First-principles data

r2SCAN+rVV10 gives ruthenium (0001) surface, bare before adsorption, with 23.8 × 10¹⁴ H atoms/cm² adsorbed (surface unit cell of 0.76 nm²) (remark: from a provisional projection) a mean ICOHP of the intact Ru–Ru back bonds before modification, for surface Ru bonded to 3 H of the added atoms of -1.57 eV and a final-state average ICOHP of the unbroken back bonds to Ru of surface Ru atoms having 3 added H neighbours of -1.40 eV.